Computed values

Ag₂Sn₅ (C2/m), in the Ag₂In₅ lattice
functional: OFR2
remark: doubtful
density of states within about 0.2 eV of the Fermi level: 0.417 states/eV per atom